Computed values

1. palladium at the Σ27 (115)[1-10] symmetric tilt boundary in face-centered cubic copper, on the Cu site under the strongest compression, 1 solute/1.00 nm²: r2SCAN (remark: this method missed its lab check) segregation energy from substitutional solution in bulk copper (negative when the solute is bound) 0.16 eV